First-principles data

formula  symmetry  functional  result
SrMgIr2Si  P4/nmm  r2SCAN  elastic constant (C11) 199 GPa; elastic constant (C12) 78.5 GPa; elastic constant (C13) 84.7 GPa; elastic constant (C33) 187 GPa; elastic constant (C44) 58.6 GPa; elastic constant (C66) 84.9 GPa
FeIr3Zn2  Cmmm, #65  r2SCAN  elastic constant (C11) 410 GPa; elastic constant (C12) 121 GPa; elastic constant (C13) 196 GPa; elastic constant (C22) 405 GPa; elastic constant (C23) 193 GPa; elastic constant (C33) 327 GPa
Tl2Nb6VCl18  R-3, #148  r²SCAN+U  elastic constant (C11) 53.7 GPa; elastic constant (C12) 19.3 GPa; elastic constant (C13) 20.1 GPa; elastic constant (C33) 67.9 GPa; elastic constant (C44) 21.9 GPa; elastic constant (C14) -3.4 GPa
HfZrNi2  Amm2, #38  r2SCAN  elastic constant (C44) 7.6 GPa; elastic constant (C55) 94.4 GPa; elastic constant (C66) 80.0 GPa